Computed values

hybrid DFT (HSE06) gives Sr2ZrPbO6 (C2/m) an electron effective mass of 0.39 electron masses.